DFT results

r²SCAN+rVV10, against HSE06's band edges run on Rb2LiCuMg2Te4 (space group C222), Li on Mg's site finished: EA − EV = 0.65 eV, min(ET − EV, EC − ET) for the deepest defect level = 0.65 eV
r2SCAN meta-GGA run on Mg6Cd4Ti8O9 (0001) surface (space group P-3m1, no. 164) (remark: on (0001), next to Cd) finished: r2SCAN E_act for surface dissociation of H2 (gas-phase initial state) = 1.87 eV, transition-state (TS) energy for H2 splitting at the r2SCAN level = 1.87 eV, r2SCAN final-state (FS) energy of H2 split into neighbouring adsorbates = 1.32 eV
r2SCAN meta-GGA run on Ti3PtN (space group Pm-3m) finished: magnetization M = 0.0 Bohr magnetons per atom
r2SCAN meta-GGA run on Ni7RhAs7Se8S (space group P1) finished: average volume per atom = 17 Å³ per atom
r2SCAN meta-GGA run on W2AlB2 (space group Pmmn, no. 59) finished: ρ = 12.50 g/cm³, signed distance to the hull of all other phases (positive above) = 9 meV per atom, cohesion energy = 6.72 eV/atom, electronic density of states at the Fermi level N(EF) = 0.23 per eV per atom
r2SCAN meta-GGA run on RbNa2Cu3P2 (space group R-3m) finished: magnetization M = 0.0 Bohr magnetons per atom
r2SCAN meta-GGA run on ThMnCu4 (space group F-43m, no. 216) finished: B0 = 113 GPa
r²SCAN+U run on Ba4Ni3Cr(P2O7)4 (space group P1, no. 1) finished: ρ = 4.05 g/cm³, signed distance to the hull of all other phases (positive above) = 83 meV per atom
HSE06 hybrid DFT run on HgIn2SnS6 (space group I41/amd, no. 141) finished: theoretical band gap = 1.8 eV
r²SCAN+rVV10 run on Li19Ga8C48 (space group P-3m1, no. 164) finished: B0 = 117 GPa
r²SCAN+U run on LN-type ZnTiO3 finished: B0 = 198 GPa
r2SCAN meta-GGA run on Ti4W8Au3 (space group I4mm, no. 107) finished: ρ = 15.46 g/cm³, signed distance to the hull of all other phases (positive above) = 28 meV per atom, cohesion energy = 6.38 eV/atom, electronic density of states at the Fermi level N(EF) = 0.51 per eV per atom
r2SCAN meta-GGA run on FeSi-type PtGa (1 1 0) surface finished: work function Φ = 4.8 eV
r2SCAN meta-GGA run on Nb2Si2AsP (space group Pmma) finished: magnetization M = 0.0 Bohr magnetons per atom
r2SCAN meta-GGA run on CuNbO3 (1 1 0) surface (space group C2/m, no. 12) (remark: on (110), next to Cu and O) finished: r2SCAN E_act for surface dissociation of H2 (gas-phase initial state) = 0.82 eV, ΔE‡_diss(H2*, r²SCAN) = 0.89 eV, transition-state (TS) energy for H2 splitting at the r2SCAN level = 0.82 eV, r2SCAN final-state (FS) energy of H2 split into neighbouring adsorbates = 0.67 eV
r2SCAN meta-GGA run on TlGd9O14 (space group R3m) finished: average volume per atom = 15 Å³ per atom
r²SCAN+rVV10 run on BiGe16Te15 (space group R-3m, no. 166) finished: theoretical band gap = 0.0 eV
HSE06 with spin-orbit coupling where it matters, at 300 K run on Cu3Ga3Si5P8S4 (space group I-4, no. 82), carriers: holes finished: hole density-of-states effective mass (HSE06) = 1.35 mₑ
r2SCAN meta-GGA run on SrLaSc3RuSn2 (space group Pnma, no. 62) finished: magnetization M = 0.0 Bohr magnetons per atom
r2SCAN meta-GGA run on Tl4S3 (space group Pnma) finished: theoretical band gap = 0.8 eV
r2SCAN meta-GGA run on AgMg6ScS8 (space group Fm-3m) finished: average volume per atom = 18 Å³ per atom
DFT-LDA run on PaPd6Bi (space group P4/mmm, no. 123) finished: magnetization M = 0.0 Bohr magnetons per atom
r2SCAN meta-GGA run on NaTa(BO3)2 (space group R-3, no. 148) finished: ΔEf = -2.7 eV/atom
r²SCAN+rVV10 run on SrAlSbO (space group P63mc, no. 186) finished: magnetization M = 0.0 Bohr magnetons per atom